DFT results

DFT (r2SCAN) run on Li₂EuO₂ [P3̄m1] finished: compression modulus = 87 GPa
r²SCAN+rVV10 run on cadmium tellurite (CdTeO₃) [Aem2] finished: compression modulus = 83 GPa
DFT (r2SCAN) run on NpNi [Fd-3m], no spin finished: compression modulus = 213 GPa
DFT (r2SCAN) run on double perovskite strontium aluminum tantalate [Fm3̄m] finished: compression modulus = 188 GPa
DFT (r2SCAN) run on Sc₂Bi [P6₃/mmc], spin-unpolarized finished: compression modulus = 67 GPa
DFT (r2SCAN) run on Zr6FeSb2 [P-62m], no spin finished: compression modulus = 120 GPa
DFT (r2SCAN) run on LuTiSi [P4/nmm] finished: compression modulus = 102 GPa
r²SCAN+rVV10 run on Na₁₂O₅Cl₂ [I4/mmm] finished: compression modulus = 31 GPa
DFT (r2SCAN) run on KBa₂Zn₂N₃ [I4/mmm] finished: compression modulus = 52 GPa
DFT (r2SCAN) run on WC-type zirconium monosulfide [P6̄m2] finished: compression modulus = 147 GPa
DFT-PBE run on sodium tetrachloroberyllate (Na₂BeCl₄) [P2₁/m] finished: compression modulus = 18 GPa
r²SCAN+rVV10 run on TlVMo₃S₈ [P6₃/mmc] finished: compression modulus = 45 GPa